formula  symmetry  functional  result
ZrSc$_{7}$Sb$_{4}$  No. 121  r2SCAN meta-GGA  density 5.326 g/cm³; mean distance to the nearest neighbour 2.956 Å; lattice constant a 5.975 Å; lattice constant c 15.60 Å; mean distance from Sc to its 5 nearest neighbours 3.005 Å; mean distance from Zr to its 5 nearest neighbours 3.000 Å
HfAgGa  No. 187  r2SCAN meta-GGA  density 11.06 g/cm³; mean distance to the nearest neighbour 2.722 Å; lattice constant a 4.468 Å; lattice constant c 3.092 Å; mean distance from the Ag site to its 3 nearest neighbours 2.580 Å
In$_{4}$N$_{3}$As  No. 156  r2SCAN meta-GGA  density 6.553 g/cm³; mean distance to the nearest neighbour 2.222 Å; lattice constant a 3.690 Å; lattice constant c 12.38 Å; mean distance from the N site to its 4 nearest neighbours 2.204 Å
Zr$_{3}$NbZn$_{2}$  No. 123  GGA-PBEsol  density 7.438 g/cm³; mean distance to the nearest neighbour 2.883 Å; lattice constant a 3.389 Å; lattice constant c 9.669 Å; mean distance from the Zn site to its 14 nearest neighbours 3.074 Å
Na3LiCl3Br  P4/mmm  r2SCAN meta-GGA  density 2.475 g/cm³; mean distance to the nearest neighbour 2.773 Å; lattice constant a 5.632 Å; lattice constant c 5.545 Å; mean distance from Li to its 6 nearest neighbours 2.802 Å; mean distance from Na to its 6 nearest neighbours 2.802 Å
LaZr$_{3}$N$_{4}$  No. 221  GGA-PBEsol  density 7.318 g/cm³; mean distance to the nearest neighbour 2.369 Å; lattice constant a 4.738 Å; mean distance from the La site to its 6 nearest neighbours 2.369 Å
CdSn3TeSSe2  Amm2  r2SCAN meta-GGA  density 5.821 g/cm³; mean distance to the nearest neighbour 2.754 Å; lattice constant a 5.894 Å; lattice constant b 8.472 Å; lattice constant c 8.982 Å; mean distance from the Sn site to its 4 nearest neighbours 2.902 Å
Sr$_{4}$H$_{3}$F$_{5}$  No. 215  r2SCAN meta-GGA  density 3.797 g/cm³; mean distance to the nearest neighbour 2.514 Å; lattice constant a 5.810 Å; mean distance from F to its 4 nearest neighbours 2.515 Å; mean distance from H to its 4 nearest neighbours 2.518 Å